compound	space group	functional	remark	result
Sc₂ZrN₂	Immm	r2SCAN meta-GGA	-	bulk modulus B0 163 GPa
K₆Na₁₅Tl₁₈H	Pm3̄	r2SCAN meta-GGA	-	elastic constant C11 34.7 GPa; elastic constant C12 9.6 GPa; elastic constant C44 13.1 GPa
C₂₀H₂₄CdCl₂N₄O₁₀	P1̄	r²SCAN+rVV10	-	per-atom electron population of the occupied C(2p) states 2.8; DOS-weighted average of E − E_VBM over occupied C 2p states -5.50 eV; per-atom electron population of the occupied O(2p) states 4.7; DOS-weighted average of E − E_VBM over occupied O 2p states -3.98 eV; per-atom electron population of the occupied Cl(3p) states 1.4; DOS-weighted average of E − E_VBM over occupied Cl 3p states -8.60 eV
Mg₃₀MnVO₃₂	P4/mmm	r²SCAN+U	-	electron effective mass m* 0.37 m₀
Ba₂FeScAsO₃	P4/nmm	r2SCAN meta-GGA	-	average partial charge on barium by Bader partitioning 1.48 e; average partial charge on iron by Bader partitioning 0.55 e; average partial charge on scandium by Bader partitioning 2.00 e; average partial charge on arsenic by Bader partitioning -1.23 e; average partial charge on oxygen by Bader partitioning -1.43 e
Hf2Co3Al	P63/mmc	r2SCAN meta-GGA	-	net magnetic moment μ 0.00 μB per atom
IrIn₄S₂	C2/m	r²SCAN+rVV10	-	mean atomic volume 23.7 A^3/atom
La₂PtZn	P2₁/m	r2SCAN meta-GGA	-	per-atom electron population of the occupied La(5d) states 2.3; barycentre of the filled part of the La 5d band referenced to the Fermi energy -1.95 eV; per-atom electron population of the occupied La(4f) states 0.2; barycentre of the filled part of the La 4f band referenced to the Fermi energy -1.84 eV; per-atom electron population of the occupied Pt(5d) states 8.9; barycentre of the filled part of the Pt 5d band referenced to the Fermi energy -3.43 eV
La₃PdN	Pnma	r2SCAN meta-GGA	-	absorption cross section per unit volume of a small sphere in water from 400 to 700 nm 25 μm²/μm³; absorption cross section per unit volume of a small sphere in water from 700 to 1350 nm 7.7 μm²/μm³
FrAl5S8	C2/m	HSE06 hybrid DFT	-	calculated energy band gap 2.89 eV
NdPdSb	P63/mmc	r2SCAN meta-GGA	-	plasma frequency 1.78 eV; r.m.s. Fermi speed 2.71 ×10⁵ m/s; ρλ 61.6 ×10⁻¹⁶ Ω m²; minimum unscreened plasma frequency 1.19 eV; ħω_p (max) 2.01 eV; figure of merit ρλ along the optimal transport axis 53.0 ×10⁻¹⁶ Ω m²
HfNiPdAl	P6₃mc	r2SCAN meta-GGA	metallic, and in good metals electrons carry most of the heat	electronic thermal conductivity from the Wiedemann–Franz law at 300 K 34 W/(m K); ratio of bulk to shear moduli (K/G) 2.64; longitudinal elastic wave velocity (vl) 5.03 km s⁻¹; shear sound velocity 2.52 km s⁻¹; vm 2.83 km s⁻¹; characteristic Debye temperature Θ 338 K; κL,min 0.90 W/(m K)
CaNi₃PtB	P6/mmm	r2SCAN meta-GGA	-	imaginary part of the interband dielectric function at 3 eV 13; imaginary part of the interband dielectric function at 5 eV 6.2
Nb₄ZnGaC₂	P6̄m2	r2SCAN meta-GGA	-	absorption cross section per unit volume of a small sphere in water from 400 to 700 nm 12 μm²/μm³; absorption cross section per unit volume of a small sphere in water from 700 to 1350 nm 5.1 μm²/μm³
CmAt₃	R3̄	r²SCAN+rVV10	-	mean atomic volume 46.6 A^3/atom
Fe₆CoAl	P4/mmm	r2SCAN meta-GGA	-	mean atomic volume 11.8 A^3/atom
IrH2Cl6	C2/c	r²SCAN+rVV10	-	DOS effective mass md* of the conduction band 11 m₀; effective density of states for electrons at T = 300 K 8.6e+20 cm⁻³; energy of the next same-spin conduction band above the lowest conduction band 1.85 eV; hole effective mass mh* 5.2 m₀; m*_DOS,h 6.0 m₀; 300 K effective density of valence-band states NV 3.7e+20 cm⁻³
Sr6BiFe(BO3)6	R-3	r²SCAN+U	-	elastic constant C11 129 GPa; elastic constant C12 45.4 GPa; elastic constant C13 58.5 GPa; elastic constant C33 187 GPa; elastic constant C44 44.4 GPa; elastic constant C14 -2.8 GPa
Sr2RhRuO6	R-3	r²SCAN shifted to the HSE06 gap	-	ordinary refractive index at 589 nm 4.53; index of refraction for c-polarized light (589 nm) 4.73
PdPtCuGa	Pmmm	r2SCAN meta-GGA	-	CIELAB lightness L* 82; color coordinate a* 0.00; b* (CIELAB color) 4; metric chroma C*ab 4
NiTeO₄	Imma	HSE06 hybrid DFT	-	calculated energy band gap 2.44 eV
AgZn₈	I4/mmm	r2SCAN meta-GGA	-	plasma frequency 9.30 eV; r.m.s. Fermi speed 12.7 ×10⁵ m/s; ρλ 7.58 ×10⁻¹⁶ Ω m²; minimum unscreened plasma frequency 9.03 eV; ħω_p (max) 9.81 eV; figure of merit ρλ along the optimal transport axis 7.04 ×10⁻¹⁶ Ω m²
TbMn₄Al₈	I4/mmm	r2SCAN meta-GGA	-	plasma frequency 2.56 eV; r.m.s. Fermi speed 3.61 ×10⁵ m/s; ρλ 28.6 ×10⁻¹⁶ Ω m²; minimum unscreened plasma frequency 2.30 eV; ħω_p (max) 3.02 eV; figure of merit ρλ along the optimal transport axis 20.4 ×10⁻¹⁶ Ω m²
Ag5Zn6Al	C2/m	r2SCAN meta-GGA	-	DOS at the Fermi level 0.25 per eV per atom